Crystal & Symmetry & Method & Result \\
\hline
AuKRb2Se2 & R3m, No. 160 & DFT-PBEsol & V/N 36 Å^3/atom \\
Ba4NI3Cl2 & P1, No. 1 & r2SCAN+rVV10 & density ρ 4.41 g/cm³; E_coh 4.14 eV per atom \\
cadmium monosulfide (CdS) & Cmcm, No. 63 & DFT-PBE & net magnetization 0.0 μB/atom \\
PdFeTlF6 & Pmmm, No. 47 & r2SCAN+U & maximum on-site magnetic moment 4.01 Bohr magnetons; μ_0M 0.00 T; FM stabilisation energy against the most favourable competing order -87 meV per magnetic atom \\
ScSbTe3 & R3m, No. 160 & r2SCAN+D4 & density ρ 5.81 g/cm³; energy relative to competing phases 16 meV atom⁻¹ \\
Mn2O5P & C2/c, No. 15 & r2SCAN+U & density ρ 3.97 g/cm³; energy relative to competing phases 20 meV atom⁻¹ \\
inverse trirutile Mn2TeO6 & P42/mnm, No. 136 & r2SCAN+U & net magnetization 0.0 μB/atom \\
ThPrSbS & P63mc, No. 186 & r2SCAN+rVV10 & V/N 28 Å^3/atom \\